DFT results

| Formula | Symmetry | Case | Functional | Spin polarization near EF [%] | Total magnetization of the cell [μ_B] | Largest local magnetic moment (spin contribution) [μ_B] |
|---|---|---|---|---|---|---|
| Ag₂MnAlS₄ | I4̄, tetragonal | neutral vacancy on the silver sublattice (site 1 of 2), 32-atom cell | LDA | 92.29 | 15 | 4.164 |